DFT results

Calculations on Ca<sub>4</sub>MgSi<sub>2</sub>N<sub>6</sub> in Fddd, No. 70 with r2SCAN meta-GGA yield a dominant Raman mode frequency of 725 cm^-1, a Raman peak area percent (strongest line) of 19, a Raman efficiency of the strongest peak of 75 ×10⁻⁹ per cm per sr, a total Raman scattering efficiency of 390 ×10⁻⁹ per cm per sr and an average electronic contribution to the dielectric constant of 4.69. Calculations on Mg2SnO4 in P4122 with r2SCAN meta-GGA yield a dominant Raman mode frequency of 668 cm^-1, a Raman peak area percent (strongest line) of 43, a Raman efficiency of the strongest peak of 72 ×10⁻⁹ per cm per sr, a total Raman scattering efficiency of 170 ×10⁻⁹ per cm per sr and an average electronic contribution to the dielectric constant of 3.25. With r2SCAN meta-GGA, we obtain for Be<sub>2</sub>Sn<sub>2</sub>As<sub>3</sub>P in C2, No. 5 a dominant Raman mode frequency of 200 cm^-1, a Raman peak area percent (strongest line) of 33, a Raman efficiency of the strongest peak of 12000 ×10⁻⁹ per cm per sr, a total Raman scattering efficiency of 37000 ×10⁻⁹ per cm per sr and an average electronic contribution to the dielectric constant of 11.05. With r2SCAN meta-GGA, we obtain for L21 Ni<sub>2</sub>VAl a dominant Raman mode frequency of 126 cm^-1. Calculations on Mg<sub>3</sub>HgSe<sub>4</sub> in Pmn2<sub>1</sub>, No. 31 with r²SCAN+rVV10 and r²SCAN yield a dominant Raman mode frequency of 53 cm^-1, a Raman peak area percent (strongest line) of 24, a Raman efficiency of the strongest peak of 260 ×10⁻⁹ per cm per sr, a total Raman scattering efficiency of 1100 ×10⁻⁹ per cm per sr and an average electronic contribution to the dielectric constant of 5.17. With r2SCAN meta-GGA, we obtain for Pb5ZrTi4O15 in Cmm2 a dominant Raman mode frequency of 164 cm^-1, a Raman peak area percent (strongest line) of 15, a Raman efficiency of the strongest peak of 560 ×10⁻⁹ per cm per sr, a total Raman scattering efficiency of 3900 ×10⁻⁹ per cm per sr and an average electronic contribution to the dielectric constant of 5.92. With r2SCAN meta-GGA, we obtain for Ba<sub>5</sub>Au<sub>2</sub>O<sub>8</sub> in I4/mmm, No. 139 a dominant Raman mode frequency of 558 cm^-1, a Raman peak area percent (strongest line) of 39, a Raman efficiency of the strongest peak of 450 ×10⁻⁹ per cm per sr, a total Raman scattering efficiency of 1200 ×10⁻⁹ per cm per sr and an average electronic contribution to the dielectric constant of 4.53. With r²SCAN+rVV10 and r²SCAN, we obtain for CdI2-type zirconium diselenide a dominant Raman mode frequency of 195 cm^-1, a Raman peak area percent (strongest line) of 87, a Raman efficiency of the strongest peak of 11000 ×10⁻⁹ per cm per sr, a total Raman scattering efficiency of 12000 ×10⁻⁹ per cm per sr and an average electronic contribution to the dielectric constant of 10.63. With r²SCAN+rVV10 and r²SCAN, we obtain for Ba(SCN)Cl·H<sub>2</sub>O in Pnma, No. 62 a dominant Raman mode frequency of 2119 cm^-1, a Raman peak area percent (strongest line) of 14, a Raman efficiency of the strongest peak of 120 ×10⁻⁹ per cm per sr, a total Raman scattering efficiency of 870 ×10⁻⁹ per cm per sr and an average electronic contribution to the dielectric constant of 3.00. With r2SCAN meta-GGA, we obtain for BaAg<sub>2</sub>SiS<sub>4</sub> in I222, No. 23 a dominant Raman mode frequency of 392 cm^-1, a Raman peak area percent (strongest line) of 32, a Raman efficiency of the strongest peak of 600 ×10⁻⁹ per cm per sr, a total Raman scattering efficiency of 1900 ×10⁻⁹ per cm per sr and an average electronic contribution to the dielectric constant of 5.62. Calculations on ZrIrSb in F-43m, No. 216 with r2SCAN meta-GGA yield a dominant Raman mode frequency of 202 cm^-1, a Raman peak area percent (strongest line) of 78, a Raman efficiency of the strongest peak of 4400 ×10⁻⁹ per cm per sr, a total Raman scattering efficiency of 5600 ×10⁻⁹ per cm per sr and an average electronic contribution to the dielectric constant of 14.68. Calculations on C8H6CdClN3O3S in P21, monoclinic with r²SCAN+rVV10 and r²SCAN yield a dominant Raman mode frequency of 1398 cm^-1, a Raman peak area percent (strongest line) of 9, a Raman efficiency of the strongest peak of 86 ×10⁻⁹ per cm per sr, a total Raman scattering efficiency of 940 ×10⁻⁹ per cm per sr and an average electronic contribution to the dielectric constant of 2.94. Calculations on modified spinel magnesium orthosilicate with r2SCAN meta-GGA yield a dominant Raman mode frequency of 916 cm^-1, a Raman peak area percent (strongest line) of 38, a Raman efficiency of the strongest peak of 17 ×10⁻⁹ per cm per sr, a total Raman scattering efficiency of 44 ×10⁻⁹ per cm per sr and an average electronic contribution to the dielectric constant of 2.87. Calculations on trigonal Se in P3121 with r²SCAN+rVV10 and r²SCAN yield a dominant Raman mode frequency of 222 cm^-1, a Raman peak area percent (strongest line) of 45, a Raman efficiency of the strongest peak of 37000 ×10⁻⁹ per cm per sr, a total Raman scattering efficiency of 83000 ×10⁻⁹ per cm per sr and an average electronic contribution to the dielectric constant of 10.70. In experiments on it, the electronic permittivity is 13.3 (along c, 298 K, crystalline). Calculations on LiC<sub>5</sub>H<sub>3</sub>O<sub>4</sub>N<sub>2</sub>·H<sub>2</sub>O in P1, No. 1 with r²SCAN+rVV10 and r²SCAN yield a dominant Raman mode frequency of 93 cm^-1, a Raman peak area percent (strongest line) of 19, a Raman efficiency of the strongest peak of 140 ×10⁻⁹ per cm per sr, a total Raman scattering efficiency of 760 ×10⁻⁹ per cm per sr and an average electronic contribution to the dielectric constant of 2.69. Calculations on Bi<sub>2</sub>O<sub>2</sub>(SO<sub>4</sub>) in C2/c, No. 15 with r2SCAN meta-GGA yield a dominant Raman mode frequency of 75 cm^-1, a Raman peak area percent (strongest line) of 19, a Raman efficiency of the strongest peak of 270 ×10⁻⁹ per cm per sr, a total Raman scattering efficiency of 1400 ×10⁻⁹ per cm per sr and an average electronic contribution to the dielectric constant of 4.84. Calculations on orthorhombic antimony triselenide in Pnma, No. 62 with r²SCAN+rVV10 and r²SCAN yield a dominant Raman mode frequency of 195 cm^-1, a Raman peak area percent (strongest line) of 38, a Raman efficiency of the strongest peak of 79000 ×10⁻⁹ per cm per sr, a total Raman scattering efficiency of 210000 ×10⁻⁹ per cm per sr and an average electronic contribution to the dielectric constant of 14.95. In experiments on it, the electronic permittivity is 13.7 (along a, 300 K, infrared reflectance). With r2SCAN meta-GGA, we obtain for Zn<sub>3</sub>ScGaO<sub>6</sub> in R3m, No. 160 a dominant Raman mode frequency of 379 cm^-1, a Raman peak area percent (strongest line) of 45, a Raman efficiency of the strongest peak of 59 ×10⁻⁹ per cm per sr, a total Raman scattering efficiency of 130 ×10⁻⁹ per cm per sr and an average electronic contribution to the dielectric constant of 4.05. Calculations on Al2GeO4 in Ama2 with r2SCAN meta-GGA yield a dominant Raman mode frequency of 137 cm^-1, a Raman peak area percent (strongest line) of 31, a Raman efficiency of the strongest peak of 71 ×10⁻⁹ per cm per sr, a total Raman scattering efficiency of 230 ×10⁻⁹ per cm per sr and an average electronic contribution to the dielectric constant of 3.11. Calculations on La(CN<sub>2</sub>)F in Cmcm, No. 63 with r2SCAN meta-GGA yield a dominant Raman mode frequency of 306 cm^-1, a Raman peak area percent (strongest line) of 22, a Raman efficiency of the strongest peak of 240 ×10⁻⁹ per cm per sr, a total Raman scattering efficiency of 1100 ×10⁻⁹ per cm per sr and an average electronic contribution to the dielectric constant of 4.04. With r²SCAN+rVV10 and r²SCAN, we obtain for ZnBeTe<sub>2</sub> in Pmc2<sub>1</sub>, No. 26 a dominant Raman mode frequency of 144 cm^-1, a Raman peak area percent (strongest line) of 34, a Raman efficiency of the strongest peak of 410 ×10⁻⁹ per cm per sr, a total Raman scattering efficiency of 1200 ×10⁻⁹ per cm per sr and an average electronic contribution to the dielectric constant of 7.28. Calculations on zirconium tungstate (ZrW<sub>2</sub>O<sub>8</sub>) in P2<sub>1</sub>3, No. 198 with r2SCAN meta-GGA yield a dominant Raman mode frequency of 794 cm^-1, a Raman peak area percent (strongest line) of 20, a Raman efficiency of the strongest peak of 190 ×10⁻⁹ per cm per sr, a total Raman scattering efficiency of 950 ×10⁻⁹ per cm per sr and an average electronic contribution to the dielectric constant of 3.38. Calculations on brannerite-type zinc metavanadate with r2SCAN meta-GGA yield a dominant Raman mode frequency of 950 cm^-1, a Raman peak area percent (strongest line) of 31, a Raman efficiency of the strongest peak of 1800 ×10⁻⁹ per cm per sr, a total Raman scattering efficiency of 5700 ×10⁻⁹ per cm per sr and an average electronic contribution to the dielectric constant of 5.31. With r2SCAN meta-GGA, we obtain for ZnRh2O4 in Fd-3m a dominant Raman mode frequency of 484 cm^-1, a Raman peak area percent (strongest line) of 55, a Raman efficiency of the strongest peak of 1300 ×10⁻⁹ per cm per sr, a total Raman scattering efficiency of 2400 ×10⁻⁹ per cm per sr and an average electronic contribution to the dielectric constant of 7.17.